Simulation summary

monoclinic Pt3PdCo4 (Cm), shear strain of +0.75% between the [100] and [010] directions
functional: SOGGA
net magnetic moment: 1.13 μB/atom